First-principles data

Mo2AsP (Pmn21), (100) surface, 6.6 Å thick by GGA-PBE => mean distance to the nearest neighbour 2.408 Å, distance between the film's outermost nuclei 5.177 Å, shortest distance between two atoms 2.317 Å
Sn2Ge2TeSe3, atomically thin sheet by GGA-PBE => mean distance to the nearest neighbour 2.666 Å, height between the outermost atoms 2.771 Å, lattice constant a 8.307 Å, lattice constant b 9.324 Å, mean distance from Se to its 3 nearest neighbours 2.708 Å, mean distance from Te to its 3 nearest neighbours 2.908 Å
CdHgZnTe3 (cadmium mercury zinc telluride), slab cut parallel to the (010) plane, ~9 Å thick ({100} of the parent tetragonal lattice), outermost Te replaced by S by GGA-PBE => mean distance to the nearest neighbour 2.547 Å, height between the outermost atoms 6.519 Å, distance from a replaced site to the nearest atom of the rest of the film 2.315 Å
Sc2SnO5 (scandium tin oxide) (Cmcm), (001) surface, 5.2 Å thick by GGA-PBEsol => mean distance to the nearest neighbour 1.946 Å, distance between the film's outermost nuclei 3.412 Å, shortest distance between two atoms 1.847 Å